Calculated properties

wurtzite aluminum nitride, calcium-zinc pair (Ca_{Al}–Zn_{Al}), charge +1, spin 3/2, about Cs symmetry, nucleus: Ca with 5 N at 2.19 to 2.74 Å, part of the defect, 2.22 Å from the atom with the most spin by DD-PBE0 on HSE06 geometries (remark: a state with opposed spins is lower; the ground state is unsure; the isotropic part lacks core polarization) -> a_iso for calcium-43 -21.9 MHz, anisotropic ⁴³Ca hyperfine constant b (A∥ = a + 2b) 2.50 MHz